r2SCAN meta-GGA predicts that B at the Σ9 (221)[1-10] symmetric tilt grain boundary in fcc Ir (most stable interstitial site, one solute atom per 0.89 nm²) (remark: this method missed its lab check) has a ΔE_seg from a bulk Ir interstitial site (negative = attractive) of -1.74 eV.